Calculations on the gas-phase dissociation Al(OEt)3 → Al(OEt)2 + OEt with ωB97M-V//ωB97X-D3(BJ) (remark: not checked against measurements; a structure keeps a stray imaginary mode) yield a bond dissociation energy at 0 K of 4.94 eV.
Calculations on Si-site Au in α-quartz SiO2 (charge 0, spin 1/2, about C1 symmetry, nucleus: O with 2 Si at 1.61 to 1.62 Å, 6.05 Å from the atom with the most spin) with r2SCAN on HSE06 geometries (remark: in a test radical the isotropic part was over 25% off the all-electron value) yield a ¹⁷O Fermi contact term of -2.31 MHz and a ¹⁷O anisotropic HFCC A_aniso (A∥ = A_iso + 2A_aniso) of -5.88 MHz.
Calculations on substitutional Sr_Hf defect at the (010) 180° domain wall of Pca2_1 Hf0.5Zr0.5O2 (no reversal of the tetragonal pattern, no shift between polar layers, [001]-ordered alternating cation planes, defect charge -2 e, site (0, 0, 0) in the nonpolar parent cell, areal defect density on the wall 1/(53 Å²)) with r2SCAN+rVV10 (remark: not checked against measurements; the wall slides freely from some places; the wall is held partway through a step, so it depends on the defects' spacing; uncorrected for its images' field, which can attract the wall) yield a defect-to-DW binding energy (positive means attraction) of 0.202 eV.
With one-shot HSE06 on r2SCAN+rVV10 orbitals and geometries, we obtain for a free-standing (110) film of 8 cation layers cut from polar orthorhombic (Pca21) HfO2 (polar axis c, at -1.5% biaxial strain, bare) (remark: this method missed its lab check; the k-mesh can miss a band edge) a bulk-referenced ionization potential (average of the two surfaces) of 7.01 eV.
With DD-r2SCAN, we obtain for In-site Ir in zincblende InP (M_tot = 0 μ_B at q = +2, M_tot = 1 μ_B at q = +1) a generalized coordinate change ΔQ, charge states +2/+1 of 2.34 amu^½ Å and a largest atom displacement on changing charge state, +2/+1 of 0.11 angstrom.
With rev-vdW-DF2, we obtain for CH3CHOH* dissociation to CH2CHOH* + H* at the (110) surface of molybdenum a stretched C-H bond length in the TS geometry (bond breaking) of 1.55 angstrom, an imaginary frequency of the transition state (magnitude, rigid slab) of 942 cm^-1, a net Bader charge of the adsorbate at the transition state of -0.63 e and a zero-point energy contribution to the forward activation barrier of -0.15 eV.
Calculations on NH2NH* dissociation to NH2N* + H* at the (110) surface of tungsten with r2SCAN+rVV10//rev-vdW-DF2 (remark: the same calculation in rev-vdW-DF2 missed its lab check) yield an ETS − EIS, with the adsorbed reactant as initial state of 1.08 eV.
With r2SCAN+rVV10//rev-vdW-DF2, we obtain for Ti(CH3)Cl2 on the silicon-terminated (021) surface of C49-phase TiSi2 (lattice parameters a < c < b) (remark: the same calculation in rev-vdW-DF2 missed its lab check; the surface itself rearranges) a ΔE_form (ref. Ti(s), CH4(g), HCl(g), H2(g)) of -3.64 eV.
With hybrid DFT (HSE06), we obtain for Be on C's site in 4H-SiC (space group P63mc) (on the quasi-cubic site of C, net spin 0 μB at charge +4 and 1 μB at charge +3) (remark: it has rearranged away from the named sites; an unsure charge correction; such energies were too low in their lab check) a vertical emission energy for radiative electron capture at charge state +4 of 1.90 eV, a vertical absorption energy for exciting an electron from the defect at charge +3 to the conduction band of 2.97 eV, a vertical emission energy for radiative hole capture at charge state +3 of 0.17 eV and a vertical optical transition energy for hole ionization at q = +4 of 1.24 eV.
Calculations on N_O accompanied by added F near the interface of an a-SiO2 layer on a-InGaZnO4 (model #2) (in the amorphous InGaZnO4, 6.4 Å away from interface 1) with DFT (r2SCAN) (remark: one site in one model; its depth differs with its charge; not checked against measurements) yield an Eb (positive if bound) vs. interstitial F 7.0 Å into amorphous InGaZnO4, EF at mid-gap of amorphous InGaZnO4 of 0.51 eV and a F binding energy relative to interstitial F 7.0 Å into a-InGaZnO4, positive if bound, EF at the CBM of a-InGaZnO4 of 0.51 eV.
With rev-vdW-DF2 on r2SCAN+rVV10 geometries, we obtain for single Fe adatom on a free-standing h-BN monolayer containing a divacancy (remark: not checked against measurements; leaving the opening costs more) a barrier to cross the sheet from its landing position of 0.22 eV.
With r2SCAN+rVV10, we obtain for the reaction Mo(cht)(CO)2* + H2 → MoH(CO)2(cht·H)* on a-Si3N4 surface terminated by NH2 (4.3 nm⁻²) and NH (4.3 nm⁻²), with Mo(cht)(CO)2 chemisorbed through loss of CO from Mo(cht)(CO)3 (1.16 nm² periodic slab model) (remark: not checked against measurements; a lower path may exist; its edge-sharing tetrahedra may be unusually reactive; one patch of a glass that a learned potential made; the slab has a lower form) an activation energy from the adsorbed state of 1.22 eV and a transition-state level, with the zero of energy at the separated reactants of 1.14 eV.